## RbLiCrO4 [P6_3]
PBEsol results
bulk modulus: 30 GPa

## Mg2Y3 [P4/mmm]
MEAM (force field) results
bulk modulus: 45 GPa